Calculated properties

1. rutile germanium oxide [P42/mnm], V_O-N_O, charge 0, spin 1/2, about C2v symmetry, nucleus: Ge with 6 O at 1.87 to 1.92 Å, 5.33 Å from the atom with the most spin, mean of 4 alike: PBEsol on HSE06 geometries (remark: this charge is never the stable one) quadrupole coupling eQVzz/h of ⁷³Ge 16.9 MHz, net spin on the atom (in its Voronoi cell) 0.004 electrons